Simulation summary

[PBEsol on r2SCAN+rVV10 geometries] a free-standing (101) film of 8 cation layers cut from polar orthorhombic (Pca21) ZrO2, polar axis c, 1×2 cell, with 1 × (O²⁻ added on the positive face and O²⁻ taken off on the negative face) per 74 Å² cell (remark: not checked against measurements; the bare film is only metastable): energy change from the bare film (per pair of charges put on the faces, negative if favorable) = -1.537 eV
[PBEsol on r2SCAN+rVV10 geometries] a free-standing (100) film of 6 cation layers cut from polar orthorhombic (Pca21) Hf0.5Zr0.5O2, polar axis c, Hf and Zr in alternate planes, with 1 HCl taken up on each face per 26 Å² cell (remark: not checked against measurements; the bare film is only metastable): energy change from the bare film (per HCl taken up, negative if favorable) = -1.604 eV
[one-shot HSE06 on r2SCAN+rVV10 orbitals and geometries] free-standing (100) slab of polar orthorhombic (Pca21) HfO2 with 6 cation layers, polar along c, each face carrying 2 HF per 25 Å² surface cell (remark: not checked against measurements; the bare film is only metastable): energy change from the bare film (per HF taken up, negative if favorable) = -1.848 eV